Calculated properties

| formula | symmetry | system | theory | remark | result |
|---|---|---|---|---|---|
| rock-salt YAs | Fm$\bar{3}$m | - | r²SCAN | - | Poisson's ratio (Hill average) 0.215; longitudinal speed of sound in a polycrystal 5.364 km/s; transverse speed of sound in a polycrystal 3.230 km/s; elastic Debye temperature 365.2 K |
| TiTaSi2 | P-6m2 | - | MACE-MPA-0 (machine-learned potential) | - | bulk modulus 122 GPa |
| W$_2$TeO$_9$ | Cmmm | - | GLLB-SC | - | calculated smallest direct gap 2.822 eV |
| CrBiMoSb$_3$ | Pm | under uniaxial strain of -2.4% in the [100] direction | GGA-PBEsol | - | net moment 0.50 μB per atom |
| ZnIn2GeO6 | R-3 | - | GGA-PBEsol | - | calculated smallest direct gap 1.111 eV |
| CdSnS$_2$ | R3m | under uniaxial strain of +1.5% in the [1$\bar{1}$00] direction | PBE+D3(BJ) | - | lattice constant a 4.103 Å; lattice constant c 22.44 Å; density 4.545 g/cm³; mean distance to the nearest neighbour 2.546 Å; shortest distance from Cd to its first shell of neighbours 2.453 Å; longest distance from Cd to its first shell of neighbours 2.454 Å |
| LaAl$_2$Ge$_2$ | P$\bar{3}$m1 | - | r²SCAN | without LO-TO splitting | top optical phonon 293 cm⁻¹ |
| ScTa$_2$Fe | P4/mmm | - | LDA | - | density of states within about 0.2 eV of the Fermi level 1.046 states/eV per atom; mean Fermi velocity 2.822 10⁵ m/s; spin polarisation near the Fermi level 1.11 %; largest spin moment on one atom 0.571 μB |
| KLaMg$_2$O$_4$ | P4/mmm | +1.5% (001) biaxial strain | GGA-PBEsol | - | strain normal to the (001) plane -0.543 % |
| ScBN$_2$ | Amm2 | - | GGA-PBE | - | density of states within about 0.4 eV of the Fermi level 0.042 states/eV per atom |
| Fe2PtPdNi8 | Pm | -4.5% uniaxial strain along [001] | SevenNet-l3i5 (machine-learned potential) | - | energy relative to the unstrained cell 10.11 meV/atom; uniaxial stress, positive in tension -5.739 GPa |
| Ga$_6$AlP$_2$As$_5$ | R3m | - | r²SCAN | - | hole mass (harmonic mean over directions) 0.186 m_e |
| ordered Hg$_{0.5}$Cd$_{0.5}$Se | P3m1 | at 3 GPa | rev-vdW-DF2 | without LO-TO splitting | top optical phonon 192 cm⁻¹ |
| TiNb$_3$O$_8$ | Immm | at 16 GPa | r²SCAN | - | longest distance from Nb to its first shell of neighbours 2.128 Å; change in volume -5.503 % |
| In$_3$GaAl$_2$P$_6$ | P3m1 | - | LDA | - | elastic constant C13 43.51 GPa; elastic constant C33 156.0 GPa; elastic constant C44 35.56 GPa; Poisson's ratio (Hill average) 0.279; Vickers hardness (empirical estimate) 6.150 GPa; longitudinal speed of sound in a polycrystal 5.731 km/s |
| CuZrO3 | R3 | - | SevenNet-0 (machine-learned potential) | not the ground state | volume 11.8 Å³ per atom |